DFT results

crystal, symmetry, method, vacuum work function [eV]
BGaTa4(101) surface, P4/nbm, r2SCAN, 4.0
Rh2Sn7Sr3(151) surface, Cmmm, r2SCAN, 3.7